Compound & Space group & Case & Functional & Remark & Result & observed \\
\hline
(11$\bar{2}$0)-oriented Nb$_{2}$CN surface & P$\bar{6}$m2, #187 & 6.0 Å slab & HSE06 & - & calculated energy gap 0.00 eV & - \\
ilmenite-type MgGeO3 & R-3 & Ni substituting for Mg, 1 in 8 & r²SCAN & - & substitution energy 3.91 eV & - \\
Ti$_{4}$N & Pm$\bar{3}$m, #221 & - & PET-OMAD-S (machine-learned potential) & - & longitudinal wave velocity of the polycrystalline aggregate 6.974 km/s; shear sound speed (polycrystalline) 3.619 km/s; Debye temperature derived from elastic moduli 500.3 K & - \\
Cu2SO5 & C2/m & - & SOGGA & doubtful: it includes the strain energy of another functional's geometry & formation enthalpy -0.97 eV/atom & formation enthalpy = -927.6 kJ/mol (298 K) \\
VRh$_{6}$Ga & P4/mmm, #123 & Ir substitutional on Rh (next to 8 Rh and 4 V), on 1 of 24 sublattice sites & r2SCAN-L & doubtful: it includes the strain energy of another functional's geometry & substitution energy -0.18 eV & - \\
Sc2Rh3Ga & P-3m1 & (10-10) surface, 7.6 Å film & r2SCAN+SOC & doubtful: it includes the strain energy of another functional's geometry & γ$_{surf}$ 2.02 J/m2 & - \\
NbS & P$\bar{3}$m1, #164 & Pb substitutional on Nb, on 1 of 18 sublattice sites & PBEsol & - & average DOS within approximately ±0.4 eV of the Fermi level 0.580 states/eV per atom & - \\
(110)-oriented KTlCl$_{2}$ surface & Fm$\bar{3}$m, #225 & 5.3 Å slab & PBEsol & - & γ$_{surf}$ 0.16 J/m2 & - \\
YIn$_{2}$GaAl$_{3}$N$_{7}$ & Cm, #8 & - & PBEsol & - & formation energy referenced to the Cm phases of In$_{3}$GaAl$_{3}$N$_{7}$ and Y$_{3}$GaAl$_{3}$N$_{7}$ -2.282 meV/atom & - \\
Ti$_{5}$Mo$_{3}$ & Pmm2, #25 & Mn substitutional on Ti (site 1 of 4), on 1 of 20 sublattice sites & HSE06 & - & average DOS within approximately ±0.4 eV of the Fermi level 0.926 states/eV per atom & - \\
CrNbCN & P4/mmm, #123 & neutral interstitial O atom, 32 atoms per supercell, pure elements as reference & HSE06 & doubtful: it includes the strain energy of another functional's geometry & E$_{form}$ 3.14 eV & - \\
Cu$_{2}$Ni$_{3}$Ge$_{2}$ & R$\bar{3}$m, #166 & - & HSE12s & - & average DOS within approximately ±0.2 eV of the Fermi level 0.317 states/eV per atom & - \\
Sc2S3 & R-3c & - & PBEsol & - & volume per atom 20.6 Å^3/atom & - \\
LaNi$_{4}$Cu & P$\bar{6}$m2, #187 & Au substitutional on Cu, on 1 of 6 sublattice sites & r2SCAN+rVV10 & - & average DOS within approximately ±0.4 eV of the Fermi level 0.776 states/eV per atom; DOS spin polarization near E$_{F}$ -44.28 %; total spin magnetic moment of the cell 6.642 μ_B; maximum local spin moment 0.356 μ_B & - \\
Mo$_{2}$V$_{2}$S$_{3}$Se$_{5}$ & Pm, #6 & Cr substitutional on Mo (next to 4 S and 2 Se), on 1 of 4 sublattice sites & r2SCAN+rVV10 & - & DOS spin polarization near E$_{F}$ -25.92 %; maximum local spin moment 2.094 μ_B & - \\
(101)-oriented Sr$_{5}$Mg$_{4}$Zn surface & P4/mmm, #123 & 4.0 Å slab & r²SCAN & doubtful: it includes the strain energy of another functional's geometry & γ$_{surf}$ 0.62 J/m2 & - \\